Simulation summary

Ba₂ScSr (space group F-43m) by MACE-MPA-0 (machine-learned potential) => isotropic shear modulus μ (Hill approximation) 4.48 GPa, E_Hill 12.24 GPa, elastic stiffness coefficient c11 17.39 GPa, elastic stiffness coefficient c12 14.17 GPa, elastic stiffness coefficient c44 8.61 GPa, Hill-averaged Poisson ratio 0.366
K2GaBiO4 (space group P2/m) by MACE-MPA-0 (machine-learned potential) (remark: without LO-TO splitting) => ω_max(Γ) 474 cm-1